PBEsol gives Ca6Pd5Ag (010) (#65) (22.3 Å thick film) a surface energy of 0.79 J/m².
HSE06 gives Sc3TaNb2C6 (010) (#12) (4.8 Å thick film) (remark: doubtful: it includes the strain energy of another functional's geometry) a surface energy of 3.50 J/m².